First-principles data

Within DFT (PBEsol), a neutral Sn-site vacancy (V_Sn) in Ti3Sn (Pm-3m) (32 atoms/cell) is found to have a mean density of states in a window of roughly ±0.4 eV centred on E_F of 1.390 states/eV per atom.

An In dopant on an Al site (In_Al) in MgZnAl4O8 (I-4m2) (1/8 substitution) was studied in DFT (PBE) (remark: doubtful: it includes the strain energy of another functional's geometry), where its energy of substitution equals 4.62 eV.

Within optB88-vdW, a slab cut parallel to the (100) plane of PdNiGeSi (thickness ≈ 8 Å, indices referred to the ordered cell, Pt substituted for the outermost Ge) is found to have an electron work function of 4.95 eV.

Within MACE-MPA-0+D3(BJ) (machine-learned potential), a nanosheet of CdI2-type MgI2 (1-layer-thick film) is found to have a cleavage energy E_cl of 0.20 J/m².

Within r2SCAN+rVV10, LaRu4P12 (Im-3) is found to have a mean density of states in a window of roughly ±0.4 eV centred on E_F of 0.217 states/eV per atom.

CGe4Si7 (Cm) was studied in DFT (PBEsol), where its mean density of states in a window of roughly ±0.4 eV centred on E_F equals 0.113 states/eV per atom.

Within DFT (PBE), a Si dopant on a Ge site (Si_Ge) (site 8 of 9) in SnGe9 (Cm) (1/27 substitution) (remark: doubtful: it includes the strain energy of another functional's geometry) is found to have an energy of substitution of 0.12 eV.

Al4PAsSb2 (Cm) was studied in MACE-MPA-0 (machine-learned potential), where its elastic-constant Debye temperature T_D equals 314.8 K.